crystal; space group; system; theory; result
Pb₈Ti₁₅SiO₄₈; Cm, No. 8; -; B3LYP; calculated band gap E_g 2.4 eV
Mn₄Si₇; P4̄c2, No. 116; Hᵢ defect; r2SCAN; "binding energy for single-H insertion -1.21 eV; relaxation volume of one H interstitial 2.6 Å3; change in total magnetic moment of the cell on adding one H atom 1 μB"
Ca₅MnO₆; C2/m, No. 12; Va(O) (q = 0) defect, O-rich limit; r2SCANh; ΔE_f 6.5 eV
Cu₂AlSe₂S; P3̄m1, No. 164; spin-paired calculation; HSE06; calculated band gap E_g 0.0 eV
hexagonal ZrP; -; -; r2SCAN; "shear modulus G 86 GPa; Young modulus 214 GPa"
Li2ZnGeO4; Pc; -; r2SCAN; E_form -2.0 eV atom⁻¹
BaIBr; Pnma, No. 62; -; r2SCAN+rVV10; "shear modulus G 14 GPa; Young modulus 37 GPa"
ordered Cd₀.₈Zn₀.₂Te; R3m, No. 160; -; r2SCAN with spin-orbit coupling; "valence-band-edge spin splitting calculated with r²SCAN 0.000 meV; r²SCAN linear spin-splitting constant α_VBM 0.03 eV Å; Rashba-like share of the spin pattern at the top of the valence band (r2SCAN meta-GGA) 0.00 %; r2SCAN spin splitting at the conduction band minimum 0.000 meV; coefficient of the k-linear term in the conduction-band-edge spin splitting calculated with r2SCAN 0.13 eV Å"